We ran hybrid DFT (HSE06) on Mg8ZnN6 (No. 193) and found that its clamped-ion dielectric permittivity ε(∞) is 4.91, its refraction index is 2.22, its optical birefringence is 0.104, its R (below Eg) is 0.143 and its electronic part of the polarisability (αel) is 25.1 Å³ per formula unit. When Gd3CuSiS7 (No. 173) is calculated with hybrid DFT (HSE06), the clamped-ion dielectric permittivity ε(∞) is 6.50, the refraction index is 2.55, the optical birefringence is 0.053, the R (below Eg) is 0.191 and the electronic part of the polarisability (αel) is 38.1 Å³ per formula unit. We ran DFT (r2SCAN) on β-Na2S2 (No. 194) and found that its clamped-ion dielectric permittivity ε(∞) is 3.73, its ε0 − ε∞ is 3.23, its refraction index is 1.93, its optical birefringence is 0.363, its R (below Eg) is 0.101 and its electronic part of the polarisability (αel) is 10.0 Å³ per formula unit. When Co4SnSe8 (F-43m) is calculated with DFT (r2SCAN), the clamped-ion dielectric permittivity ε(∞) is 17.8, the ε0 − ε∞ is 0.57, the refraction index is 4.22, the optical birefringence is 0.000, the R (below Eg) is 0.381 and the electronic part of the polarisability (αel) is 55.1 Å³ per formula unit. When Ba2CdUO6 (No. 225) is calculated with hybrid DFT (HSE06), the clamped-ion dielectric permittivity ε(∞) is 4.05, the refraction index is 2.01, the optical birefringence is 0.000, the R (below Eg) is 0.113 and the electronic part of the polarisability (αel) is 19.5 Å³ per formula unit. When Ba4Ga4SnSe12 (No. 114) is calculated with hybrid DFT (HSE06), the clamped-ion dielectric permittivity ε(∞) is 5.82, the refraction index is 2.41, the optical birefringence is 0.062, the R (below Eg) is 0.171 and the electronic part of the polarisability (αel) is 89.1 Å³ per formula unit. We ran r2SCAN and r2SCAN+rVV10 on Ca2In2S5 (No. 164) and found that its clamped-ion dielectric permittivity ε(∞) is 5.06, its ε0 − ε∞ is 5.80, its refraction index is 2.25, its optical birefringence is 0.009, its R (below Eg) is 0.148 and its electronic part of the polarisability (αel) is 30.8 Å³ per formula unit. When Hf3TiS8 (No. 166) is calculated with hybrid DFT (HSE06), the clamped-ion dielectric permittivity ε(∞) is 7.49, the refraction index is 2.74, the optical birefringence is 0.886, the R (below Eg) is 0.216 and the electronic part of the polarisability (αel) is 43.5 Å³ per formula unit.